First-principles data

the reaction SiCl4* → SiCl3* + Cl* on Ni/Si-terminated NiSi(111) precovered with 1.3 iPr-amd per nm², 1.54 nm² cell, iPr-amd: N,N'-diisopropylacetamidinate / rev-vdW-DF2 (remark: this method missed its lab check on clean surfaces' barriers; DFT didn't follow the whole path; the clean surface's cell may differ in width) / ΔΔE_TS (covered − clean, each vs. gas phase): -0.07 eV
amorphous HfO2 with 6.7 OH per nm², Cl atom (bonded to Si; accepting an H bond from O) of intact adsorbed SiMeCl3, coverage 0.84 per nm² / r²SCAN ΔSCF on r²SCAN+rVV10 geometries (remark: not checked against measurements; one small patch, and a learned potential made the glass; at best metastable, as a reacted form is lower; a bond of the surface opens) / core-level Cl 2p3/2 binding-energy shift (relative to Cl bonded to Si in gaseous SiMeCl3): -1.95 eV / initial-state part of the Cl 2p3/2 shift (relative to Cl bonded to Si in gaseous SiMeCl3): -0.70 eV / final-state (screening) part of the Cl 2p3/2 shift (relative to Cl bonded to Si in gaseous SiMeCl3): -1.25 eV
binding of I⁻ to [InI(H2O)5]²⁺ in aqueous solution to form [InI2(H2O)4]⁺ and H2O / DLPNO-CCSD(T)/CBS//B3LYP-D4 plus ωB97M-V/SMD solvation with no outer waters (remark: the same calculation in ωB97M-V/SMD missed its lab check; the method's mean absolute error on like measurements is 9.5 log units) / log₁₀ K_bind (25 °C): 8.1
Ni(CO)4 adsorbed on (110)-oriented, Al/Ni-terminated NiAl after prior adsorption of 2.1 C2H5 per nm², 0.94 nm² cell / rev-vdW-DF2 (remark: this method missed its lab check on clean surfaces; an adsorbed state may be short-lived) / shift in adsorption energy vs. the clean surface (positive if weaker): 0.04 eV